DFT results

We ran HSE06 + Boltzmann transport with a constant mean free path on Y2MgCu2 (space group P4/mbm, No. 127) (r2SCAN-relaxed structure) (remark: not checked against measurements) and found that its orbital MR (B ⊥ I, Bλ = 100 T nm, three-axis average) is 2.7 %, its orbital MR (B ⊥ I, Bλ = 1000 T nm, three-axis average) is 46 %, its longitudinal orbital MR (three-axis average, field × mean free path = 100 T nm) is 1.2 % and its longitudinal orbital MR (three-axis average, field × mean free path = 1000 T nm) is 16 %.
When TlCu4Se3 (space group P4/mmm, No. 123) (r2SCAN-relaxed structure) is calculated with HSE06 + Boltzmann transport with a constant mean free path (remark: not checked against measurements), the orbital MR (B ⊥ I, Bλ = 100 T nm, three-axis average) is 1.3 %, the orbital MR (B ⊥ I, Bλ = 1000 T nm, three-axis average) is 54 %, the longitudinal orbital MR (three-axis average, field × mean free path = 100 T nm) is 0.74 % and the longitudinal orbital MR (three-axis average, field × mean free path = 1000 T nm) is 26 %.
We ran LAK + Boltzmann transport with a constant mean free path on TaNiTe2 (space group Pmna, No. 53) (structure relaxed with r2SCAN, axes chosen so that a > b > c) (remark: not checked against measurements; without dispersion, so weakly bound layers or chains may lie too far apart) and found that its orbital MR (B ⊥ I, Bλ = 100 T nm, three-axis average) is 2.8 %, its orbital MR (B ⊥ I, Bλ = 1000 T nm, three-axis average) is 64 %, its longitudinal orbital MR (three-axis average, field × mean free path = 100 T nm) is 0.68 % and its longitudinal orbital MR (three-axis average, field × mean free path = 1000 T nm) is 11 %.
We ran PBEsol + Boltzmann transport with a constant mean free path on CaHgPb (space group P6_3/mmc, No. 194) (r2SCAN-relaxed structure) (remark: not checked against measurements) and found that its orbital MR (B ⊥ I, Bλ = 100 T nm, three-axis average) is 3.4 %, its orbital MR (B ⊥ I, Bλ = 1000 T nm, three-axis average) is 64 %, its longitudinal orbital MR (three-axis average, field × mean free path = 100 T nm) is 0.98 % and its longitudinal orbital MR (three-axis average, field × mean free path = 1000 T nm) is 13 %.
We ran PBEsol + Boltzmann transport with a constant mean free path on TlCu2Se2 (space group I4/mmm, No. 139) (r2SCAN-relaxed structure) (remark: not checked against measurements) and found that its orbital MR (B ⊥ I, Bλ = 100 T nm, three-axis average) is 1.3 %, its orbital MR (B ⊥ I, Bλ = 1000 T nm, three-axis average) is 42 %, its longitudinal orbital MR (three-axis average, field × mean free path = 100 T nm) is 0.65 % and its longitudinal orbital MR (three-axis average, field × mean free path = 1000 T nm) is 22 %.
When YRuB2 (space group Pnma) (r2SCAN structure, axes b < a < c) is calculated with HSE06 + Boltzmann transport with a constant mean free path (remark: not checked against measurements), the orbital MR (B ⊥ I, Bλ = 100 T nm, three-axis average) is 1.9 %, the orbital MR (B ⊥ I, Bλ = 1000 T nm, three-axis average) is 59 %, the longitudinal orbital MR (three-axis average, field × mean free path = 100 T nm) is 0.81 % and the longitudinal orbital MR (three-axis average, field × mean free path = 1000 T nm) is 16 %.
When Ca3Al2Ge2 (space group Immm, No. 71) (structure optimized with r2SCAN, axes chosen so that c > b > a) is calculated with HSE06 + Boltzmann transport with a constant mean free path (remark: not checked against measurements), the orbital MR (B ⊥ I, Bλ = 100 T nm, three-axis average) is 0.60 %, the orbital MR (B ⊥ I, Bλ = 1000 T nm, three-axis average) is 28 %, the longitudinal orbital MR (three-axis average, field × mean free path = 100 T nm) is 0.36 % and the longitudinal orbital MR (three-axis average, field × mean free path = 1000 T nm) is 12 %.
We ran r²SCAN + Boltzmann transport with a constant mean free path on CrB-type strontium monogermanide (crystal structure from r2SCAN, cell edges c, a, b in order of increasing length) (remark: not checked against measurements) and found that its orbital MR (B ⊥ I, Bλ = 100 T nm, three-axis average) is 1.1 %, its orbital MR (B ⊥ I, Bλ = 1000 T nm, three-axis average) is 52 %, its longitudinal orbital MR (three-axis average, field × mean free path = 100 T nm) is 0.30 % and its longitudinal orbital MR (three-axis average, field × mean free path = 1000 T nm) is 5.9 %.
When ZrCuGeAs (space group P4/nmm, No. 129) (r2SCAN-relaxed structure) is calculated with HSE06 + Boltzmann transport with a constant mean free path (remark: not checked against measurements), the orbital MR (B ⊥ I, Bλ = 100 T nm, three-axis average) is 4.5 %, the orbital MR (B ⊥ I, Bλ = 1000 T nm, three-axis average) is 140 %, the longitudinal orbital MR (three-axis average, field × mean free path = 100 T nm) is 2.7 % and the longitudinal orbital MR (three-axis average, field × mean free path = 1000 T nm) is 69 %.
We ran r²SCAN + spin-orbit coupling + Boltzmann transport with a constant mean free path on ScIrGe (space group Pnma, No. 62) (r²SCAN meta-GGA geometry, axes labelled c, a, b from longest to shortest) (remark: not checked against measurements) and found that its orbital MR (B ⊥ I, Bλ = 100 T nm, three-axis average) is 1.4 %, its orbital MR (B ⊥ I, Bλ = 1000 T nm, three-axis average) is 50 %, its longitudinal orbital MR (three-axis average, field × mean free path = 100 T nm) is 0.33 % and its longitudinal orbital MR (three-axis average, field × mean free path = 1000 T nm) is 8.1 %.
We ran PBEsol + Boltzmann transport with a constant mean free path on SrIn4 (space group C2/m, No. 12) (r2SCAN-relaxed structure, b < c < a) (remark: not checked against measurements) and found that its orbital MR (B ⊥ I, Bλ = 100 T nm, three-axis average) is 4.7 %, its orbital MR (B ⊥ I, Bλ = 1000 T nm, three-axis average) is 96 %, its longitudinal orbital MR (three-axis average, field × mean free path = 100 T nm) is 2.4 % and its longitudinal orbital MR (three-axis average, field × mean free path = 1000 T nm) is 40 %.
We ran r²SCAN + Boltzmann transport with a constant mean free path on Pt3Ge (space group I4/mcm, No. 140) (r2SCAN-relaxed structure) (remark: not checked against measurements; the lattice has imaginary phonons at 295 K in one or more functionals) and found that its orbital MR (B ⊥ I, Bλ = 100 T nm, three-axis average) is 3.9 %, its orbital MR (B ⊥ I, Bλ = 1000 T nm, three-axis average) is 150 %, its longitudinal orbital MR (three-axis average, field × mean free path = 100 T nm) is 0.93 % and its longitudinal orbital MR (three-axis average, field × mean free path = 1000 T nm) is 12 %.